Computed values

HSE06 with spin–orbit coupling predicts that the GaSb<sub>0.6875</sub>P<sub>0.3125</sub>–InP heterointerface, (001) orientation, at the in-plane lattice constant of InP has an E<sub>c</sub>(InP) - E<sub>c</sub>(GaSb0.6875P0.3125) of -0.423 eV and a calculated E<sub>g</sub>(GaSb0.6875P0.3125) of 0.926 eV.

HSE06 with spin–orbit coupling gives the Al0.5625In0.4375P–Ga0.25Al0.75As heterointerface, (110) orientation, at the in-plane lattice constant of Ga0.25Al0.75As an E<sub>c</sub>(Ga0.25Al0.75As) - E<sub>c</sub>(Al0.5625In0.4375P) of 0.113 eV.

HSE06 with spin–orbit coupling predicts that the In<sub>0.3125</sub>Al<sub>0.6875</sub>P<sub>0.5625</sub>Sb<sub>0.4375</sub>–In<sub>0.5</sub>Al<sub>0.4375</sub>Ga<sub>0.0625</sub>As heterointerface, (001) orientation, at the in-plane lattice constant of InP (remark: the electron barrier from the first layer into the second and hole barrier from the first layer into the second missed their lab checks) has an E<sub>c</sub>(In<sub>0.5</sub>Al<sub>0.4375</sub>Ga<sub>0.0625</sub>As) - E<sub>c</sub>(In<sub>0.3125</sub>Al<sub>0.6875</sub>P<sub>0.5625</sub>Sb<sub>0.4375</sub>) of -0.479 eV.

HSE06 with spin–orbit coupling predicts that the Ga<sub>0.8125</sub>In<sub>0.1875</sub>N–Al<sub>0.75</sub>In<sub>0.25</sub>N heterointerface, (10−10) orientation, at the in-plane lattice constant of GaN (remark: the electron barrier from the first layer into the second missed its lab check) has an E<sub>c</sub>(Al0.75In0.25N) - E<sub>c</sub>(Ga0.8125In0.1875N) of 0.443 eV.